Formula; System; Method; Remark; Initial-state oxygen 1s core-electron binding energy minus its mean value in the film without defects [eV]; Initial-state oxygen 1s core-electron binding energy minus that of the same atom without the defect [eV]
amorphous InGaZnO4; "O atom (bonded to 3 In and 1 Ga; 3.83 Å from the defect) at an O vacancy holding one H (charge +1; as H on metal; the missing O was bonded to 1 In and 3 Ga; nearest metals Ga at 2.0 Å, Ga at 2.3 Å, Ga at 2.4 Å, In at 2.5 Å and Ga at 3.7 Å)"; r²SCAN; "not checked against measurements; a learned potential made the glass; without the cell's charged background, about 0.2 eV higher per unit of positive charge; with the core hole its sign may differ"; 0.42; 0.05